Computed values

We ran DD-PBE0 on HSE06 geometries on C on Al's site next to Si on Al's site in alpha-Al2O3 (space group R-3c) (charge -1, spin 1/2, about C1 symmetry) and found that its spin population summed over all Al atoms is 0.02 electrons, its spin population summed over all C atoms is 0.72 electrons, its spin population summed over all O atoms is 0.26 electrons and its spin population summed over all Si atoms is 0.01 electrons.
When the (Li_{Al} + Li_{Al}) complex in w-AlN (energetically preferred configuration in each charge state) is calculated with DFT-HSE06 (remark: the pair may not be bound; not checked against measurements), the lowest principal elastic dipole moment at charge -2 and E_F = E_v (positive sign: defect expands the lattice) is -4.5 eV, the middle principal elastic dipole moment at charge -2, Fermi level at VBM (sign convention: positive expands the crystal) is 17.6 eV and the maximum principal elastic dipole, charge -2, E_F − E_VBM = 0 (positive for expansion) is 20.7 eV.
We ran DFT-r2SCAN on an In atom (bonded to 5 O; 2.96 Å from the defect) at an O vacancy with one H 2.0 Å away (charge -1; as H on metal; the missing O was bonded to 3 In and 1 Zn; the metals nearest to the vacant site are Zn at 1.5 Å, In at 2.0 Å, In at 2.3 Å, In at 2.8 Å and In at 3.0 Å) in amorphous indium zinc oxide with an atomic In:Zn ratio of 1:1 (remark: not checked against measurements; a learned potential made the glass; it may ionize in a larger cell; metals trap two of the electrons, and in HSE06 such forms are almost never as stable as charge +1; without the cell's charged background, about 0.2 eV higher per unit of positive charge; with the core hole its sign may differ) and found that its In 1s BE shift (initial state only) vs. mean In BE of the defect-free film is -0.18 eV and its change in the atom's initial-state In 1s binding energy on introducing the defect is -0.05 eV.
We ran LC-ωPBE-D3(BJ)/SMD//B3LYP-D4 on the hydrolysis of the Ge-Ge bond in Ge(GeH₃)(OH)₂-GeH₃ (a cluster model of germanium) in aqueous solution (neat H₂O, 6 added explicit H₂O, direct route other than the lowest-lying one located, no intermediate adduct) (remark: this method missed its lab check; ωB97M-V's barriers for Ge and SiGe are far above those from measured etch rates) and found that its Gibbs free energy barrier at 25 °C (largest rise from the reactants or any preceding minimum) is 146.6 kJ/mol.
We ran r²SCAN+rVV10 on SiMe3(OH) adsorbed on bare NiAl(110) (coverage 1.08 per nm², intact) and found that its largest Si-C bond length change upon adsorption is -0.017 Å.
When an O atom (in ClMoO2; bonded to Mo) of reacted MoO2Cl2 (split into ClMoO2 (on O and Zn) and Cl (on Zn)) on clean wurtzite ZnO(10-10) (adsorbate coverage of 0.75 per nm²) is calculated with r²SCAN+rVV10 (remark: other products may be lower), the interatomic distance between bonded O and Mo atoms is 1.67 Å and the height relative to the topmost heavy atom of the surface before adsorption is 2.7 Å.
When Na on Zn's site in Zn4SeS3 (space group P-43m) (an ordered alloy) is calculated with DD-RSH-CAM (remark: a lower state may be missing; a further charge may be stable; this method missed its lab check), the lower end of the stable charge-state range is -1 e.
When gaseous ZnEt(nPr) (name: ethyl(propyl)zinc) is calculated with binary-encounter-Bethe (BEB) theory on Hartree-Fock orbitals with an ωB97M-V threshold (remark: this method missed its lab check), the peak total electron-impact ionisation cross-section is 16.8 Å².
We ran rev-vdW-DF2 on the band of the bend of OH bonded to Si (mixed with the Si-O stretch of OH bonded to Si; the lower in wavenumber of 2 such; one mode per cell) at the reacting site after the step O-H* + O-Hf(OH)3* → (O)2Hf(OH)2* + H2O (earlier: HfCl4 binds at O-H and loses Cl as HCl, then H2O replaces the grafted group's Cl with OH, releasing HCl (three times)) on amorphous SiO2 with 4.1 OH per nm² (1.5 nm² cell) (remark: such values missed their lab check in r2SCAN+rVV10; one small patch, and a learned potential made the glass; the product may have lower forms) and found that its ω_harm is 946 cm⁻¹.
We ran rev-vdW-DF2 on an ordered monolayer of the thiol C8H18S (R-SH → RS* + H*, R = octyl, H* on a surface anion) on adsorbate-free MgO(100) (molecules packed at 3.25 per nm², 2 to a cell) (remark: protons moved, so the layer isn't quite the equation's product) and found that its total number of gauche linkages in the tails is 0 per cell, its average number of bonds to the surface is 1 per molecule and its mean bond length between adsorbate S and surface Mg is 2.68 Å.
When an O atom (bonded to 1 In, 1 Ga and 1 Zn; 2.01 Å from the defect) at interstitial H (charge -1; as a hydroxyl; nearest metals Ga at 2.5 Å, In at 2.7 Å, In at 2.8 Å, In at 3.2 Å and Ga at 3.2 Å) in a-InGaZnO (In:Ga:Zn = 1:4:1) is calculated with DFT-r2SCAN (remark: not checked against measurements; a learned potential made the glass; metals trap two of the electrons, and in HSE06 such forms are almost never as stable as charge +1; without the cell's charged background, about 0.2 eV higher per unit of positive charge; with the core hole its sign may differ), the O 1s BE shift (initial state only) vs. mean O BE of the defect-free film is -0.03 eV and the change in the atom's initial-state O 1s binding energy on introducing the defect is 0.13 eV.
When an O atom (neighbours Ga at 1.87 Å (which has 4 O), In at 2.06 Å (7 O), In at 2.18 Å (6 O); 3.84 Å from the defect) at an O vacancy (charge 0; the missing O was bonded to 1 In and 2 Ga; nearest metals Ga at 1.5 Å, In at 1.5 Å, Ga at 2.5 Å, Ga at 3.3 Å and In at 3.4 Å) in amorphous In-Ga oxide (In:Ga = 1:2) is calculated with DFT-r2SCAN (remark: not checked against measurements; a learned potential made the glass; with the core hole its sign may differ), the O 1s BE shift (initial state only) vs. mean O BE of the defect-free film is 0.32 eV and the change in the atom's initial-state O 1s binding energy on introducing the defect is -0.32 eV.
We ran r²SCAN-D4/SMD//B3LYP-D4 on the aqueous cleavage of the Si-N bond of Si(NH2)3-NH2 (a cluster model of silicon nitride) by HF2⁻ (4 further explicit waters, etchant at 1 mol/L, associative path) (remark: this method missed its lab check; the change with temperature is unreliable; ωB97M-V's Si-N barriers are far below those from measured etch rates) and found that its log10 of the Eyring rate constant per bond (s⁻¹) at 80 °C and 1 M etchant is 7.6.
We ran ωB97M-V/SMD//B3LYP-D4 on the second intermediate in the aqueous cleavage of the Si-N bond of SiF₃-NHSiH₃ (a cluster model of silicon nitride) by acid hydrolysis with H₃O⁺ (2 further explicit waters, etchant at 1 mol/L, associative path; at this point: adduct) and found that its Si-N WBO (bond to leaving group) is 0.47, its intrinsic atomic orbital partial charge on the central silicon atom is 2.04 e, its IAO-derived partial atomic charge on the N being displaced is -0.95 e and its WBI of the newly formed Si–O bond is 0.62.
We ran PBEsol on r²SCAN geometries on Sb on Nb's site in NbSi2 (space group P6222) (remark: not checked against measurements) and found that its heat of solution of antimony (references: bulk Sb and bulk Nb) is 5.58 eV.
When an O atom (neighbours Ga at 1.85 Å (which has 4 O), Zn at 1.87 Å (3 O), Zn at 1.96 Å (4 O); 2.86 Å from the defect) at an O vacancy holding one H (charge +1; as H on metal; the missing O was bonded to 2 Ga and 1 Zn; nearest metals Ga at 2.1 Å, Zn at 2.4 Å, Ga at 2.5 Å, Ga at 2.6 Å and Zn at 3.2 Å) in amorphous gallium zinc oxide with an atomic Ga:Zn ratio of 2:1 is calculated with LAK ΔSCF on r²SCAN geometries (remark: not checked against measurements; a learned potential made the glass; without the cell's charged background, about 0.2 eV higher per unit of positive charge), the XPS chemical shift ΔE_b of the O 1s level relative to its mean in the defect-free film is 0.05 eV.